formula; case; functional; remark; log10 k (s⁻¹) for barrier crossing from the adsorbed state, 800 °C; log10 k (s⁻¹) for barrier crossing from the adsorbed state, 1000 °C
otherwise H-terminated Si0.5Ge0.5(001)-(2×1); reaction Ge2H6(g) → GeH3* + GeH3* (dissociative adsorption) at the two atoms of one dimer (bare Si and bare Si), slab model with a 2.46 nm² lateral cell; transition-state theory on HSE06-D3(BJ)//r2SCAN+rVV10; "r2SCAN+rVV10 missed its lab check on barriers; a lower path may exist; one random arrangement of the alloy"; 9.6; 10.0